formula & case & functional & remark & result \\
\hline
the reaction W(CH3C(CH2)(CH3)N)* → W* + CH3C(CH2)(CH3)N* on Si-terminated tetragonal WSi2(112) & - & rev-vdW-DF2 & this method puts whole depositions too far uphill & reaction energy at infinite separation of the adsorbed species 0.52 eV \\
hydroxylated rutile SnO2(110) with 4.7 on-top OH and 4.7 bridging OH per square nanometre & reaction O-H* + Sn(NMe2)4 → O-Sn(NMe2)3* + HNMe2 (first ligand exchange), 1.29 nm² supercell & RPBE//r2SCAN+rVV10 & not checked against measurements; charge probably enters the slab's conduction band, so it's sensitive to the k-mesh and method; sensitive to the slab's thickness & reaction energy at the most stable site found, from separated reactants to separated products 0.36 eV \\
CCOH(ads) → CCO(ads) + H(ads) on the Ru(10-11) surface & - & r2SCAN+rVV10//rev-vdW-DF2 & not checked against measurements & reaction energy at infinite separation of the adsorbed species -0.70 eV \\
H/GaN(0001), with the reaction site excluded from the H coverage & reaction CH3* + H* → CH4(g) (recombinative desorption) at two neighbouring top atoms (In-CH3 and Ga-H), H coverage of 3/4 monolayer, surface supercell of 1.05 nm² & RPBE//r2SCAN+rVV10 & not checked against measurements & overall reaction energy, products separated 0.49 eV; reaction energy with products still adsorbed 0.73 eV; desorption energy of the gaseous product -0.24 eV \\
clean (100) surface of TiN & reaction [C5H7O2]* + MoCl5 → Cl* + [C5H7O2]MoCl4* at a full inhibitor layer of acetylacetone (enol) (bound by Hacac → C5H7O2* + ½ H2; 3.4 per nm²), surface cell area 1.78 nm² & rev-vdW-DF2//r2SCAN+rVV10 & not checked against measurements; other bonds change too & ΔEr for forming the adsorbed products from the non-interacting reactants -0.98 eV \\
CHCHO* → HCO* + CH* on Pt(111) & - & optB88-vdW//rev-vdW-DF2 & not checked against measurements & reaction energy at infinite separation of the adsorbed species -0.52 eV \\
CF2O(ads) → CFO(ads) + F(ads) on the Rh(211) surface & - & r2SCAN+rVV10//rev-vdW-DF2 & not checked against measurements; the slab's lower magnetic state isn't used & reaction energy at infinite separation of the adsorbed species -1.05 eV \\
reaction NiCp(NO)* → Ni(NO)* + (Cp)* on Si-terminated NiSi2(111) & - & r2SCAN+rVV10//rev-vdW-DF2 & this method puts whole depositions too far uphill & reaction energy at infinite separation of the adsorbed species 0.13 eV \\
reaction SiH4* + Cl* → SiH3* + HCl* on Mo/Si-terminated tetragonal MoSi2(110) & - & r2SCAN+rVV10//rev-vdW-DF2 & not checked against measurements & reaction energy at infinite separation of the adsorbed species 1.29 eV \\
CH3C(CH3)(O)N(ads) → CH3C(CH3)N(ads) + O(ads) on the Cu(111) surface & - & r2SCAN+rVV10//rev-vdW-DF2 & not checked against measurements & reaction energy at infinite separation of the adsorbed species -0.66 eV \\
otherwise hydrogen-terminated Si(001) 2x1 surface & reaction F* + H* → HF(g) (recombinative desorption) at neighbouring atoms of two dimers in one row (Ge-F and Ge-H), 2.36 nm² supercell & RPBE//r2SCAN+rVV10 & not checked against measurements; a state with two lone dangling bonds may have a lower, spin-polarized form & overall reaction energy, products separated 1.67 eV; reaction energy with products still adsorbed 1.45 eV; desorption energy of the gaseous product 0.22 eV \\
AlH(CH3)2I(ads) → AlH(CH3)2(ads) + I(ads) on Al-terminated Al3Ti(110) & - & r2SCAN+rVV10//rev-vdW-DF2 & this method puts whole depositions too far uphill; a bond is so stretched that an adsorbate may be little more than its pieces & reaction energy at infinite separation of the adsorbed species -0.07 eV \\
CCO(ads) → C2(ads) + O(ads) on Mo(110) at an O precoverage of 10.7 nm⁻² & supercell area of 1.12 nm² & rev-vdW-DF2 & not checked against measurements; the layer rearranges into a higher form than its reference, and a lower one may exist; the layer has a lower arrangement that the search missed & reaction energy at infinite separation of the adsorbed species 0.01 eV \\
Si(100)-(2×1), with one Cl on each dimer atom & reaction Cl* + AsH3 → AsH2* + HCl, 1.18 nm² cell & ωB97M-V//r2SCAN+rVV10 & not checked against measurements; the gaseous product is hardly bound there & ΔEr for forming the adsorbed products from the non-interacting reactants 0.41 eV \\
the reaction cyclo[C(CH2CH3)(O)CHCHCHCH]* → (EtCp)* + O* on Ir(211) & - & rev-vdW-DF2 & not checked against measurements & reaction energy at infinite separation of the adsorbed species -0.94 eV \\
amorphous Al2O3 with 7.2×10¹⁴ OH/cm² & reaction Mo(CO)6 → Mo(CO)5* + CO at a full inhibitor layer of acetic acid (bound by AcOH + OH* → C2H3O2* + H2O; 5.4 per nm²), surface cell area 1.11 nm² & optB88-vdW//r2SCAN+rVV10 & not checked against measurements; a surface atom is drawn up, over an unknown barrier; one patch of a glass that a learned potential made; the reference layer relaxed to a lower form; the slab has a lower form & ΔEr for forming the adsorbed products from the non-interacting reactants 1.01 eV; ΔE, separated reactants → separated products 1.25 eV \\
surface reaction Ta(NH)F4(a) → TaNF4(a) + H(a) on the N termination of ε-TaN(10-11) & - & r2SCAN+rVV10//rev-vdW-DF2 & this method puts whole depositions too far uphill & reaction energy at infinite separation of the adsorbed species -0.91 eV \\
Al(CH3CH(CH2)CH3)(acac)* → Al(acac)* + CH3CH(CH2)CH3* on the Al/Co-terminated CoAl(110) surface & acac: acetylacetonate & optB88-vdW//rev-vdW-DF2 & this method puts whole depositions too far uphill; the program warned about an electronic state & reaction energy at infinite separation of the adsorbed species 0.31 eV \\
scission of SiN(CH3)2* into N(CH3)2* and Si* on an Si-terminated CoSi2(111) surface & - & RPBE//rev-vdW-DF2 & not checked against measurements & reaction energy at infinite separation of the adsorbed species 0.44 eV \\
amorphous TiO2 with 4.1×10¹⁴ OH/cm² & reaction [C2H3O2]* + MoO2Cl2 → Cl* + [C2H3O2]MoO2Cl* at a full inhibitor layer of acetic acid (bound by AcOH + OH* → C2H3O2* + H2O; 4.1 per nm²), less one molecule per cell,, surface cell area 1.46 nm² & ωB97M-V//r2SCAN+rVV10 & not checked against measurements; one patch of a glass that a learned potential made & ΔEr for forming the adsorbed products from the non-interacting reactants -0.53 eV \\
*SiCl3CH2CHCH2 → *SiCl2CH2CHCH2 + *Cl on the Co/Si-terminated CoSi(100) facet & - & rev-vdW-DF2 & not checked against measurements; an adsorbed state has a lower form, perhaps behind a barrier & reaction energy at infinite separation of the adsorbed species -1.09 eV \\
CCCHCO* → CHCO* + C2* on W(110) & - & r2SCAN+rVV10//rev-vdW-DF2 & not checked against measurements & reaction energy at infinite separation of the adsorbed species -1.12 eV \\
Cu2O(100) with a bridging OH density of 5.6 nm⁻², as a model of the native oxide on Cu & reaction [C6H6N]* + HfCl4 → Cl* + [C6H6N]HfCl3 at a full inhibitor layer of aniline (bound by aniline + OH* → C6H6N* + H2O; 4.2 per nm²), surface cell area 1.43 nm² & rev-vdW-DF2//r2SCAN+rVV10 & not checked against measurements; in the adsorbed product the ligand only bridges to the surface & ΔEr for forming the adsorbed products from the non-interacting reactants 0.78 eV \\
amorphous HfO2 with 6.7 OH per nm² & reaction O-H* + HfCp(NMe2)3 → O-Hf(C5H5)(NMe2)2* + HNMe2 (HfCp(NMe2)3 = (cyclopentadienyl)tris(dimethylamido)hafnium) at a full inhibitor layer of (dimethylamino)trimethylsilane (bound by SiMe3(NMe2) + H* → SiC3H9* + C2H7N; 2.5 per nm²), 1.19 nm² cell & HSE06-D3(BJ)//r2SCAN+rVV10 & not checked against measurements; a surface atom is drawn up, over an unknown barrier; one patch of a glass that a learned potential made & ΔEr for forming the adsorbed products from the non-interacting reactants 0.29 eV \\
the reaction CNH* → CN* + H* on Mo/N-terminated β-Mo2N(001) & - & RPBE//rev-vdW-DF2 & not checked against measurements; the program warned about an electronic state & reaction energy at infinite separation of the adsorbed species -0.19 eV \\
HN(CH3)2* dissociation into N(CH3)2* and H* on the Si-terminated C49-TiSi2(021) surface (a < c < b) & - & optB88-vdW//rev-vdW-DF2 & not checked against measurements & reaction energy at infinite separation of the adsorbed species -0.51 eV \\
hydrogen-covered Si(001)-(2×1) surface, apart from the reaction site, with one carbon atom in the nearest equivalent top-layer site that has no bond to the reaction site & reaction Cl* + H* → HCl(g) (recombinative desorption) at neighbouring atoms of two dimers in one row (Si-Cl and Si-H), 2.36 nm² supercell & r2SCAN+rVV10 & not checked against measurements & overall reaction energy, products separated 3.13 eV; reaction energy with products still adsorbed 2.93 eV; desorption energy of the gaseous product 0.20 eV \\
the reaction Al(CH3)2ClF* → Al(CH3)2F* + Cl* on Al-terminated Al3Ta(110) & - & rev-vdW-DF2 & this method puts whole depositions too far uphill & reaction energy at infinite separation of the adsorbed species 0.02 eV \\
biaxially strained (+3.0%) clean Si(001)-(2×1) & reaction 2 Bi (top layer) → Bi2(g) + a dimer vacancy (desorption of a group V dimer) at the two atoms of one dimer (bare Bi and bare Bi), 2.51 nm² supercell & HSE06-D3(BJ)//r2SCAN+rVV10 & not checked against measurements; its electronic state is in doubt & overall reaction energy, products separated 6.50 eV \\
AlN(0001) with θ(NH2) = 0.75 and θ(NH3) = 0.25 per top-layer Al atom & reaction N-H* + MoCp2H2 → N-MoH2(C5H5)* + CpH (MoCp2H2 = bis(cyclopentadienyl)dihydridomolybdenum), surface cell area 1.00 nm² & rev-vdW-DF2//r2SCAN+rVV10 & not checked against measurements; other bonds change too; the polar slab has an unscreened field & ΔE, separated reactants → separated products 1.05 eV \\
non-crystalline MgAl2O4 & reaction Mg-O + H2O → Mg-OH + H-O of one molecule with one Mg-O bond, search over bonds of this kind, lowest result & r2SCAN on r2SCAN+rVV10 geometries & the same calculation in r2SCAN+rVV10 missed its lab check on reaction energies; a learned potential made the glass; the search is unsure in glasses with a metal; includes a lasting rearrangement of the glass & overall reaction energy from the free gas molecule and guest-free glass to the product (negative if downhill) -0.73 eV \\
Si3N4 (amorphous, surface NH2: 4.3 nm⁻², surface NH: 4.3 nm⁻²) & etch step (*N)2SiF2 + HF(g) + H2O(g) → (*N)SiF3 + *NH + H2O(g) (HF breaking the Si-N back bond, with H2O as the proton's relay; once the site has reacted with 1 HF), Si site with initial bond lengths Si-F 1.59, 1.61 Å and Si-N 1.73, 1.75 Å, breaking the 1.73 Å bond, 1.16 nm² cell & HSE06-D3(BJ)//r2SCAN+rVV10 with a ωB97M-V cluster correction & not checked against measurements; its edge-sharing tetrahedra may be unusually reactive; one patch of a glass that a learned potential made; one site of one small amorphous model; the surface is metastable, as it has a lower form & E(separated products) − E(separated reactants) -0.17 eV; reaction energy from separated reactants to adsorbed products -0.70 eV \\